Relaxed structures from a DFT study of CH3NH adsorbed on Al/Cu-terminated θ-CuAl2(101)

They can include metastable forms and reference structures, such as a clean host or a free molecule. Learned potentials proposed many of the starting structures, and made any amorphous part.

A slab (Al48CCu24H4N), relaxed in rev-vdW-DF2 with the first 30 atoms held:
78
Lattice="12.0884 0 0 -3.0221 11.6434 0 0 0 22.5" pbc="T T F"
Al 3.979 2.763 6
Al 10.023 2.763 6
Al 0.957 6.644 6
Al 7.001 6.644 6
Al -2.065 10.525 6
Al 3.979 10.525 6
Cu 0 1.254 6.348
Cu 6.044 1.254 6.348
Cu 3.022 5.135 6.348
Cu 9.066 5.135 6.348
Cu 0 9.016 6.348
Cu 6.044 9.016 6.348
Al 0.957 3.626 6.696
Al 7.001 3.626 6.696
Al 3.979 7.507 6.696
Al 10.023 7.507 6.696
Al 0.957 11.388 6.696
Al 7.001 11.388 6.696
Al 2.065 1.235 7.896
Al 8.11 1.235 7.896
Al -0.957 5.116 7.896
Al 5.088 5.116 7.896
Al 2.065 8.997 7.896
Al 8.11 8.997 7.896
Cu 3.022 3.607 8.244
Cu 9.066 3.607 8.244
Cu 0 7.488 8.244
Cu 6.044 7.488 8.244
Cu 3.022 11.369 8.244
Cu 9.066 11.369 8.244
Al 5.067 2.08 8.592
Al 11.125 2.098 8.591
Al 2.049 5.955 8.592
Al 8.11 5.971 8.594
Al -0.999 9.836 8.58
Al 5.085 9.84 8.611
Al 0.96 11.321 9.748
Al 7.001 11.376 9.712
Al 0.978 3.561 9.763
Al 7.011 3.57 9.75
Al 3.993 7.436 9.762
Al 10.031 7.452 9.816
Cu 3.004 2.032 10.145
Cu 9.049 2.053 10.133
Cu -0.012 5.91 10.144
Cu 6.032 5.921 10.143
Cu 3.016 9.803 10.145
Cu 9.027 9.815 10.183
Al 0.937 0.488 10.526
Al 6.997 0.514 10.491
Al 3.98 4.368 10.505
Al 10.058 4.352 10.486
Al 1.009 8.216 10.498
Al 7.034 8.247 10.499
Al -0.931 9.758 11.515
Al 8.088 5.845 11.609
Al 5.034 1.998 11.66
Al 11.049 1.965 11.707
Al 2.015 5.861 11.657
Al 5.048 9.777 11.658
Cu 3.051 0.414 12.034
Cu 9.024 0.466 12.019
Cu 0.035 4.265 12.033
Cu 6.061 4.309 12.029
Cu 3.061 8.185 12.036
Cu 9.155 8.145 12.118
Al 1.656 2.478 12.349
Al 7.702 2.542 12.346
Al 4.665 6.369 12.343
Al 1.69 10.284 12.34
Al 7.687 10.425 12.262
Al -1.344 6.308 12.37
N 8.449 9.381 13.639
H 9.276 9.809 14.069
H 6.747 8.271 14.22
C 7.621 8.749 14.688
H 8.189 7.969 15.217
H 7.254 9.486 15.421

A slab (Al48CCu24H4N), relaxed in rev-vdW-DF2 with the first 30 atoms held:
78
Lattice="12.0884 0 0 -3.0221 11.6434 0 0 0 22.5" pbc="T T F"
Al 3.979 2.763 6
Al 10.023 2.763 6
Al 0.957 6.644 6
Al 7.001 6.644 6
Al -2.065 10.525 6
Al 3.979 10.525 6
Cu 0 1.254 6.348
Cu 6.044 1.254 6.348
Cu 3.022 5.135 6.348
Cu 9.066 5.135 6.348
Cu 0 9.016 6.348
Cu 6.044 9.016 6.348
Al 0.957 3.626 6.696
Al 7.001 3.626 6.696
Al 3.979 7.507 6.696
Al 10.023 7.507 6.696
Al 0.957 11.388 6.696
Al 7.001 11.388 6.696
Al 2.065 1.235 7.896
Al 8.11 1.235 7.896
Al -0.957 5.116 7.896
Al 5.088 5.116 7.896
Al 2.065 8.997 7.896
Al 8.11 8.997 7.896
Cu 3.022 3.607 8.244
Cu 9.066 3.607 8.244
Cu 0 7.488 8.244
Cu 6.044 7.488 8.244
Cu 3.022 11.369 8.244
Cu 9.066 11.369 8.244
Al 5.089 2.09 8.591
Al 11.116 2.074 8.594
Al 2.061 5.96 8.609
Al 8.064 5.953 8.583
Al -0.975 9.843 8.593
Al 5.082 9.859 8.591
Al 10.025 7.439 9.746
Al 3.98 7.493 9.715
Al 0.97 3.556 9.761
Al 7.006 3.571 9.819
Al 0.968 11.333 9.751
Al 7.023 11.324 9.764
Cu 3.01 2.04 10.143
Cu 9.055 2.029 10.143
Cu -0.012 5.922 10.143
Cu 3.008 9.814 10.134
Cu 9.05 9.796 10.143
Cu 6 5.933 10.191
Al 0.959 0.49 10.507
Al 7.043 0.466 10.486
Al 10.07 4.337 10.498
Al 4.009 4.364 10.492
Al 6.984 8.249 10.526
Al 0.953 8.277 10.49
Al 8.127 5.875 11.524
Al 5.07 1.958 11.601
Al 11.082 1.98 11.659
Al 2.008 5.892 11.656
Al 5.009 9.722 11.709
Al -1.008 9.763 11.658
Cu 3.041 0.43 12.03
Cu 9.103 0.384 12.034
Cu 0.032 4.301 12.036
Cu 2.982 8.226 12.018
Cu 9.101 8.179 12.028
Cu 6.129 4.258 12.126
Al 1.651 2.498 12.343
Al -1.337 6.399 12.34
Al 4.629 6.504 12.269
Al 7.702 10.24 12.348
Al 1.66 10.304 12.346
Al 7.732 2.434 12.367
N 5.325 5.418 13.652
H 4.6 4.856 14.11
H 7.001 6.595 14.196
C 6.246 5.953 14.677
H 6.779 5.14 15.193
H 5.711 6.563 15.424

A slab (Al48CCu24H4N), relaxed in rev-vdW-DF2 with the first 30 atoms held:
78
Lattice="12.0884 0 0 -3.0221 11.6434 0 0 0 22.5" pbc="T T F"
Al 3.979 2.763 6
Al 10.023 2.763 6
Al 0.957 6.644 6
Al 7.001 6.644 6
Al -2.065 10.525 6
Al 3.979 10.525 6
Cu 0 1.254 6.348
Cu 6.044 1.254 6.348
Cu 3.022 5.135 6.348
Cu 9.066 5.135 6.348
Cu 0 9.016 6.348
Cu 6.044 9.016 6.348
Al 0.957 3.626 6.696
Al 7.001 3.626 6.696
Al 3.979 7.507 6.696
Al 10.023 7.507 6.696
Al 0.957 11.388 6.696
Al 7.001 11.388 6.696
Al 2.065 1.235 7.896
Al 8.11 1.235 7.896
Al -0.957 5.116 7.896
Al 5.088 5.116 7.896
Al 2.065 8.997 7.896
Al 8.11 8.997 7.896
Cu 3.022 3.607 8.244
Cu 9.066 3.607 8.244
Cu 0 7.488 8.244
Cu 6.044 7.488 8.244
Cu 3.022 11.369 8.244
Cu 9.066 11.369 8.244
Al 5.074 2.089 8.581
Al 11.122 2.083 8.595
Al 2.049 5.972 8.593
Al 8.073 5.955 8.577
Al -0.982 9.849 8.589
Al 5.055 9.83 8.613
Al 0.969 3.583 9.749
Al 10.032 7.442 9.676
Al 0.961 11.336 9.749
Al 6.986 11.331 9.732
Al 7.01 3.566 9.752
Al 3.973 7.453 9.767
Cu 9.062 2.044 10.137
Cu 3.02 2.059 10.133
Cu 6.012 5.925 10.139
Cu -0.016 5.941 10.154
Cu 2.973 9.812 10.171
Cu 9.075 9.826 10.213
Al 1.022 0.496 10.467
Al 7.048 0.489 10.517
Al 3.977 4.387 10.509
Al 10.042 4.373 10.491
Al 6.969 8.3 10.529
Al 0.826 8.322 10.563
Al 5.088 2.007 11.625
Al 8.043 5.804 11.635
Al 2.02 5.896 11.641
Al 11.088 2.03 11.662
Al 5.085 9.801 11.7
Cu 9.055 8.045 11.872
Cu 9.119 0.442 12.05
Cu 3.094 0.489 12.017
Cu 0.026 4.308 12.027
Cu 6.048 4.311 12.036
Cu 3.015 8.21 12.039
Al -1.204 9.89 12.12
Al 1.724 2.581 12.33
Al 7.747 2.554 12.343
Al -1.331 6.405 12.334
Al 4.687 6.431 12.34
Al 8.216 10.918 12.324
Al 1.6 10.285 12.361
N -2.43 10.547 13.619
H -2.026 11.424 13.976
H 8.862 8.745 14.41
C 9.322 9.677 14.776
H -1.861 9.403 15.339
H 8.611 10.17 15.456
